DFT results

perovskite SrTiO3 with 3 Ca for Sr in 8 formula units, one quasi-random cell, stress-free, space group Pm, pseudocubic axes a ≤ b ≤ c by PBEsol on r2SCAN+rVV10 geometries (remark: this method missed its lab check) -> clamped-ion permittivity ε∞,a 6.24, high-frequency dielectric constant along b 6.21, ε∞ (E ∥ c) 6.06